First-principles data

B15 Ca1 Gd2 K7 O30 (No. 155) by r2SCAN (remark: has imaginary modes) -> wavenumber of the most imaginary phonon mode -32 cm⁻¹, largest phonon frequency in the Brillouin zone 1528 cm⁻¹
In4 Mg1 S7 (No. 164) by r²SCAN+rVV10 (remark: has imaginary modes) -> wavenumber of the most imaginary phonon mode -75 cm⁻¹, largest phonon frequency in the Brillouin zone 361 cm⁻¹, zone-center wavenumber νLO of the highest longitudinal mode 361 cm⁻¹
Sb2S3 (P21/m) by r²SCAN+rVV10 (remark: has imaginary modes) -> wavenumber of the most imaginary phonon mode -101 cm⁻¹, largest phonon frequency in the Brillouin zone 342 cm⁻¹, zone-center wavenumber νLO of the highest longitudinal mode 341 cm⁻¹
MnB4 (Immm) by r2SCAN (remark: has imaginary modes) -> wavenumber of the most imaginary phonon mode -176 cm⁻¹, largest phonon frequency in the Brillouin zone 994 cm⁻¹
K2Cd2Te2Se (C2/m) by r²SCAN+rVV10 (remark: has imaginary modes) -> wavenumber of the most imaginary phonon mode -23 cm⁻¹, largest phonon frequency in the Brillouin zone 240 cm⁻¹, zone-center wavenumber νLO of the highest longitudinal mode 240 cm⁻¹
Cr1 F6 K1 (No. 148) by r²SCAN+U (remark: has imaginary modes) -> wavenumber of the most imaginary phonon mode -161 cm⁻¹, largest phonon frequency in the Brillouin zone 751 cm⁻¹, zone-center wavenumber νLO of the highest longitudinal mode 746 cm⁻¹